DFT results

When RuPd3SiGe3 [Pm] is calculated with optPBE-vdW, the density of states within about 0.4 eV of the Fermi energy is 0.344 states/eV per atom and the mixing energy relative to RuPd3Ge4 and RuPd3Si4 in the Pm structure is 8.463 meV atom⁻¹.